formula, method, remark, adatom migration barrier for hopping in the most favorable direction [eV], "adatom–surface atom exchange barrier, E_ex [eV]"
single W adatom on the Cu_0.75Ag_0.25 top layer of Cu(111), r²SCAN+rVV10, not checked against measurements; the added element's arrangement is assumed, 0.490, 0.839